v2-sregTM run on tetragonal Fr₅CuO₂Po (P4/mmm, tetragonal), +1.5% strain along [110], no Poisson relaxation (remark: doubtful: the gap is so narrow that the bands may be crossed or inverted) finished: calculated direct band gap = 0.063 eV
HSE06 run on rhombohedral Li₂AgBiF₆ (R3, rhombohedral) finished: calculated direct band gap = 5.434 eV